Calculated properties

La2CrIr3P4 (P-4m2); PBEsol; density of electronic states g(E) within roughly 0.2 eV on either side of the Fermi level: 0.385 states/eV per atom; near-EF spin polarization: 12.06 %; max. atomic spin moment ms: 2.186 μB
AlFeSc2C (P4/mmm, no. 123), at 9 GPa; MVS; density of electronic states g(E) within roughly 0.2 eV on either side of the Fermi level: 0.465 states/eV per atom
AuBa (Pm-3m, no. 221); WC; density of electronic states g(E) within roughly 0.2 eV on either side of the Fermi level: 0.826 states/eV per atom; mean carrier speed at the Fermi energy: 6.113 10⁵ m/s
BiSnAu (R-3m, no. 166); rVV10; density of electronic states g(E) within roughly 0.2 eV on either side of the Fermi level: 0.456 states/eV per atom; shear modulus (VRH average): 6.04 GPa; Hill-averaged Young's modulus: 17.26 GPa; relative energy vs. the I4mm polymorph: 22.33 meV/atom; VRH Poisson's ratio: 0.429; polycrystalline longitudinal sound velocity: 2.234 km/s